Calculated properties

RaThBi2 [R-3m, no. 166] / r²SCAN+rVV10 / VB1–VB2 splitting 0.00 eV
Sr2CuO2Cl [R-3m] / r²SCAN / VB1–VB2 splitting 0.05 eV
Rb2C3O3N3H [Cmcm, no. 63] / r²SCAN / VB1–VB2 splitting 0.00 eV
Sr2MgTeO6 [C2/m] / r²SCAN / VB1–VB2 splitting 0.02 eV
NiP2O7 [P21, no. 4] / r²SCAN+U / VB1–VB2 splitting 0.00 eV
SrBiPaO2 [I4mm, no. 107] / r²SCAN / VB1–VB2 splitting 0.00 eV
NH4(H3PO4)(H2PO4) [P21/c] / r²SCAN+rVV10 / VB1–VB2 splitting 0.00 eV
CuCNH2S2 [P212121, no. 19] / r²SCAN / VB1–VB2 splitting 0.00 eV
KLaMgS3 [Pnma] / r²SCAN+rVV10 / VB1–VB2 splitting 0.00 eV
Ge5Si11 [Cm] / r²SCAN / VB1–VB2 splitting 0.00 eV
KHAs2O6 [P21/c, no. 14] / r²SCAN / VB1–VB2 splitting 0.00 eV
orthorhombic caesium calcium iodide [Pnma, no. 62] / r²SCAN+rVV10 / VB1–VB2 splitting 0.00 eV